We ran a mean-field microkinetic model on r2SCAN+rVV10//rev-vdW-DF2 (worse than guessing on published processes) on thermal ALD of Rh on Rh(111) from Rh(EtCp)(CO)2, then O2, then H2 (doses: 10 Pa for 2 s then 100 Pa for 10 s then 100 Pa for 10 s, with 5 s purges) (remark: this model missed its lab check; the model has no sink for the precursor's carbon, so any that stays limits growth; the slab's lower magnetic state isn't used; no growth of Rh, with solid C favoured; that may be false, as this functional puts deposition too far uphill; not yet steady) and found that its net Rh deposition per ALD cycle at 100 °C is 0.043 atoms/nm².